When Li1 Mo1 Se2 [R-3m] is calculated with PET-OMAD-S (machine-learned potential), the volume is 17.0 Å^3/atom.